Simulation summary

| crystal | theory | remark | result |
|---|---|---|---|
| isolated Co adatom on Cu(100) under 3% biaxial compressive strain | transition-state theory on PBEsol with r²SCAN+rVV10's prefactor | not checked against measurements; the prefactor is assumed, and may be tenfold off | surface exchange rate per path for the adatom at 25 °C 1.9e-07 s⁻¹; surface exchange rate per path for the adatom at 100 °C 0.0014 s⁻¹; surface exchange rate per path for the adatom at 250 °C 37 s⁻¹; surface exchange rate per path for the adatom at 400 °C 10000 s⁻¹ |
| Ta adatom on Mo(100) | transition-state theory on r²SCAN+rVV10 with PBEsol's prefactor | this method missed its lab check on barriers; the slab's magnetism may be an artefact; the prefactor is assumed, and may be tenfold off | surface exchange rate per path for the adatom at 25 °C 5.7e-14 s⁻¹; surface exchange rate per path for the adatom at 100 °C 8.3e-09 s⁻¹; surface exchange rate per path for the adatom at 250 °C 0.0064 s⁻¹; surface exchange rate per path for the adatom at 400 °C 12 s⁻¹ |
| a single Ta adatom on Al(100) | transition-state theory on RPBE | the same calculation in r2SCAN+rVV10 missed its lab check on barriers; the adatom is metastable, as it's lower once it enters or rearranges the surface; the prefactor is assumed, and may be tenfold off | surface exchange rate per path for the adatom at 25 °C 1.4e+11 s⁻¹; surface exchange rate per path for the adatom at 100 °C 3.8e+11 s⁻¹ |